First-principles data

The reaction O-H* + ZrCl4 → O-ZrCl3* + HCl on amorphous SiO2 with 4.1 OH per nm² (1.45 nm² cell, gas at 10 Pa) was studied in transition-state theory on HSE06-D3(BJ)//r2SCAN+rVV10 (remark: not checked against measurements; one patch of a glass that a learned potential made; the slab has a lower form), where its Arrhenius activation energy of desorption of the gaseous product (250 °C) equals 0.35 eV and its log10 of the rate constant of desorption of the gaseous product in s⁻¹ (250 °C) equals 12.2.